V3CrRe5Al (I4/mmm) by r²SCAN → calculated energy band gap 0.00 eV
BaB2S (P4/mmm) by HSE06 → calculated energy band gap 0.92 eV
Ba8Sr7Eu(O2)16 (P1) by HSE06 → calculated energy band gap 2.51 eV
RbTa(PO4)2 (P-3) by HSE06 → calculated energy band gap 5.38 eV
AcRhO3 (Pnma) by r2SCAN+rVV10 → calculated energy band gap 0.70 eV
Zn3In2O6 (P21/m) by HSE06 → calculated energy band gap 2.41 eV [lab value: Zn3In2O6 (lamellar, wurtzite-type ZnO slabs interspersed with InO3 lamella, R-3m): band gap = 2.6 eV]
Cs3Ga13As10 (R-3) by HSE06 → calculated energy band gap 0.81 eV
LaYB2O6 (P-1) by r²SCAN → calculated energy band gap 5.55 eV
Zn5S3F4 (C222_1) by HSE06 → calculated energy band gap 3.21 eV
Sr2BeSbAs (I4_122) by HSE06 → calculated energy band gap 0.52 eV
Mg15Sn16GeBP31 (P1) by r2SCANh → calculated energy band gap 1.65 eV
Lu2Ni2I (P6_3/mmc) by r²SCAN → calculated energy band gap 0.00 eV
ordered InTe0.5Se0.5 (R3m) by HSE06 → calculated energy band gap 0.80 eV
CaBe11Se12 (P-31m) by r2SCANh → calculated energy band gap 1.22 eV
Tl12Ti5O16 (I-43m) by r²SCAN → calculated energy band gap 3.03 eV
Ni3GaSi5 (Imm2) by PBEsol → calculated energy band gap 0.00 eV
Sr11P6O2 (P-4m2) by G0W0 with spin-orbit coupling → calculated energy band gap 2.00 eV
Lu3Bi2O5Cl5 (P2_1/m) by PBE0 → calculated energy band gap 5.43 eV
V2O5 (Ama2) by HSE06 → calculated energy band gap 2.65 eV [lab value: V2O5 (orthorhombic, Pmmn): band gap = 2.24 eV (semiconducting state, below transition temperature)]
RbKCuP (P2_1/m) by r2SCAN+rVV10 → calculated energy band gap 1.25 eV
Sr3Ir5Te13 (C2/m) by r²SCAN → calculated energy band gap 0.00 eV
GaGeO2(AsO4) (C2) by r2SCAN+rVV10 → calculated energy band gap 3.67 eV
Fe3AlSi2P (Pmma) by r²SCAN → calculated energy band gap 0.00 eV
CoNi2Bi2S2 (C2/m) by r2SCAN+rVV10 → calculated energy band gap 0.00 eV
NaTiVO4 (Pnma) by HSE06 → calculated energy band gap 2.10 eV
AgMgBeAlTe4 (Pc) by HSE06 → calculated energy band gap 2.87 eV
GeTaSe2 (P-6m2) by r2SCAN+rVV10 → calculated energy band gap 0.00 eV
NbTe2I2 (P-1) by G0W0 with spin-orbit coupling → calculated energy band gap 1.16 eV
gersdorffite-P213 (NiAsS) by r²SCAN → calculated energy band gap 0.00 eV
Zn2ScTi2TaO10 (P2_1/c) by r²SCAN → calculated energy band gap 3.39 eV
Li2MgB4C4 (C2/m) by HSE06 → calculated energy band gap 1.88 eV
CsAgThTe3 (Cmcm) by HSE06 → calculated energy band gap 1.86 eV